First-principles data

Q: What does PBEsol give for ScLaBiFeO6 (R3)?
A: The largest spin moment on one atom is 3.932 μB.

Task: estimate the PBE+U result for SrZnVF7 (C2).
Answer: largest spin moment on one atom 1.900 μB